Compound, System, Theory, Remark, Result
neutral N atom interacting with a neutral Co atom in vacuum, "lowest electronic state found, relative to the separated-atom limit", scalar-relativistic ωB97M-V, not checked against measurements, two-body interaction energy at 0.9 Å separation 30.11 eV; two-body interaction energy at 1 Å separation 16.01 eV; two-body interaction energy at 1.1 Å separation 7.718 eV; two-body interaction energy at 1.2 Å separation 2.915 eV; two-body interaction energy at 1.3 Å separation 0.337 eV; two-body interaction energy at 1.4 Å separation -1.002 eV
neutral Rh atom interacting with a neutral Ta atom in vacuum, "lowest electronic state found, relative to the separated-atom limit", scalar-relativistic CCSD(T), not checked against measurements, two-body interaction energy at 1 Å separation 218.5 eV
neutral Nb atom interacting with a neutral Pd atom in vacuum, "lowest electronic state found, relative to the separated-atom limit", scalar-relativistic LDA, not checked against measurements, two-body interaction energy at 0.3 Å separation 11073.9 eV; two-body interaction energy at 0.35 Å separation 7588.2 eV; two-body interaction energy at 0.4 Å separation 5287.3 eV; two-body interaction energy at 0.45 Å separation 3724.6 eV; two-body interaction energy at 0.5 Å separation 2711.8 eV; two-body interaction energy at 0.6 Å separation 1544.3 eV
an isolated pair of neutral He and W atoms, "lowest electronic state found, relative to the separate atoms", scalar-relativistic CCSD(T), "not checked against measurements; lacks spin-orbit coupling, which matters here", two-body interaction energy at 0.6 Å separation 141.1 eV; two-body interaction energy at 0.7 Å separation 83.66 eV; two-body interaction energy at 0.8 Å separation 51.61 eV; two-body interaction energy at 0.9 Å separation 32.59 eV; two-body interaction energy at 1 Å separation 20.81 eV; two-body interaction energy at 1.1 Å separation 13.10 eV
neutral Zr atom interacting with a neutral Re atom in vacuum, "lowest electronic state found, relative to the separated-atom limit", scalar-relativistic PBE0, not checked against measurements, two-body interaction energy at 0.8 Å separation 612.1 eV; two-body interaction energy at 0.9 Å separation 365.0 eV; two-body interaction energy at 1 Å separation 218.5 eV
neutral Sc atom interacting with a neutral Tc atom in vacuum, "lowest electronic state found, relative to the separated-atom limit", scalar-relativistic Hartree-Fock, not checked against measurements, two-body interaction energy at 1.2 Å separation 44.56 eV; two-body interaction energy at 1.3 Å separation 28.45 eV; two-body interaction energy at 1.4 Å separation 18.35 eV; two-body interaction energy at 1.5 Å separation 11.92 eV; two-body interaction energy at 1.6 Å separation 8.102 eV; two-body interaction energy at 1.8 Å separation 4.206 eV
neutral Cl atom interacting with a neutral Rh atom in vacuum, "lowest electronic state found, relative to the separated-atom limit", scalar-relativistic Hartree-Fock, not checked against measurements, two-body interaction energy at 0.6 Å separation 798.1 eV; two-body interaction energy at 0.7 Å separation 485.2 eV; two-body interaction energy at 0.8 Å separation 295.2 eV; two-body interaction energy at 0.9 Å separation 176.8 eV; two-body interaction energy at 1 Å separation 108.1 eV; two-body interaction energy at 1.1 Å separation 67.76 eV
neutral Cu atom interacting with a neutral Hg atom in vacuum, "lowest electronic state found, relative to the separated-atom limit", scalar-relativistic CCSD(T), not checked against measurements, two-body interaction energy at 2.4 Å separation -0.225 eV